{"formula": "B at the Σ7 (321)[-111] symmetric tilt grain boundary in bcc Mo", "case": "solute on the most highly compressed Mo site, 0.93 nm² of boundary per solute atom", "xc": "r2SCAN", "remark": "this method missed its lab check", "E_seg vs. interstitial solute in bulk Mo (E_seg < 0: segregation favored) [eV]": -1.74}